First-principles data

When W₂Ir₃Zn [P4/mmm] is calculated with vdW-DF-cx (remark: doubtful), the D(E) averaged from about 0.4 eV below to about 0.4 eV above E_F is 0.469 states/eV per atom. We ran DFT-HSE06 on Pb substituting for Mg in MgAg2Zn [Fm-3m] (1 in 8) and found that its D(E) averaged from about 0.4 eV below to about 0.4 eV above E_F is 0.231 states/eV per atom. When Ti4V9 [R-3m] is calculated with GAM, the D(E) averaged from about 0.4 eV below to about 0.4 eV above E_F is 1.776 states/eV per atom. We ran DFT-PBEsol on the Pt(Ag) defect (site 4 of 5) in Ag₅Al₇ [Pm] (on 1 of 10 sublattice sites) and found that its D(E) averaged from about 0.4 eV below to about 0.4 eV above E_F is 0.316 states/eV per atom.